Computed values

| compound | symmetry | system | functional | theoretical band gap [eV] |
|---|---|---|---|---|
| WSTe | R3m | sheet, 1 layer | HISS | 2.0 |